{"compound": "amorphous TaC with an Ta vacancy", "system": "mean of the per-site values", "method": "PBEsol on r²SCAN geometries", "remark": "not checked against measurements; a learned potential made the glass; sites were chosen for an easy hop of the host's atom", "barrier for a neighbouring Ta atom to hop in [eV]": 1.49}